First-principles data

At the mBJ level, Sr2HfTiO6 (space group P4mm) (remark: doubtful) shows a mean electron mass of 0.96 m_e.